Calculated properties

formula, space group, method, ΔHf [eV/atom]
Ga3Cu3SiSe8, No. 81, r2SCAN, -0.56
ordered MgI0.5Cl1.5, No. 164, r²SCAN+rVV10, -1.95
KMo5O13, P21, r²SCAN+U, -1.99
InSbCl6, No. 143, r²SCAN+rVV10, -1.23
PdIrMg2, No. 123, r2SCAN, -0.55
Sr3Y4S8, C2/m, r²SCAN+rVV10, -2.37
GaRhY, No. 62, r2SCAN, -0.95
Sn4La3, No. 63, r2SCAN, -0.86
Sn3Pd3Mg2, No. 193, r2SCAN, -0.46
cubic perovskite MnTlCl3, -, r²SCAN+U+rVV10, -1.47
RhRuZr6, No. 139, r2SCAN, -0.36
AgPd2Y6, No. 71, r2SCAN, -0.47